DFT results

v2-sregTM gives Zr$_{3}$Pd$_{2}$Al (P4/mmm) a density of states within about 0.2 eV of the Fermi energy of 0.844 states/eV per atom. DFT-PBEsol gives the (100) face of In$_{3}$AsSb$_{2}$ (Cmc2$_{1}$) (d$_{slab}$ = 8.7 Å) a density of states within about 0.2 eV of the Fermi energy of 0.377 states/eV per atom. DFT-r2SCAN predicts that the (110) face of SrCaPtAu (F$\bar{4}$3m) (d$_{slab}$ = 10.2 Å) (remark: doubtful) has a density of states within about 0.2 eV of the Fermi energy of 0.463 states/eV per atom. DFT-HSE06 predicts that CaRuSn (P4/nmm) has a density of states within about 0.2 eV of the Fermi energy of 0.214 states/eV per atom. vdW-DF3-opt1 gives the (11$\bar{2}$0) face of Ti$_{3}$NbC$_{2}$N$_{2}$ (R3m) (d$_{slab}$ = 7.6 Å) a density of states within about 0.2 eV of the Fermi energy of 0.443 states/eV per atom. r2SCAN+rVV10 predicts that the (010) face of TiRu$_{3}$Al$_{2}$ (Cmmm) (d$_{slab}$ = 19.0 Å) has a density of states within about 0.2 eV of the Fermi energy of 0.684 states/eV per atom. DFT-PBEsol gives Nb2CN (P3m1) a density of states within about 0.2 eV of the Fermi energy of 0.358 states/eV per atom. mBEEF predicts that the (100) surface of La2Pd2Te (P4/mbm) (11.7 Å film) has a density of states within about 0.2 eV of the Fermi energy of 0.427 states/eV per atom. r2SCAN+D3(BJ) predicts that the (001) surface of SrN (C2/m) (13.3 Å film) has a density of states within about 0.2 eV of the Fermi energy of 0.621 states/eV per atom. DFT-r2SCAN predicts that Ca5Ag (C2/m) has a density of states within about 0.2 eV of the Fermi energy of 0.982 states/eV per atom. DFT-r2SCAN predicts that the (10$\bar{1}$0) face of Pt$_{2}$Ga$_{2}$Al (P$\bar{3}$m1) (d$_{slab}$ = 11.0 Å) has a density of states within about 0.2 eV of the Fermi energy of 0.306 states/eV per atom. r2SCAN+SOC gives the (10$\bar{1}$1) face of Ag$_{4}$In (R$\bar{3}$m) (d$_{slab}$ = 7.7 Å) a density of states within about 0.2 eV of the Fermi energy of 0.325 states/eV per atom.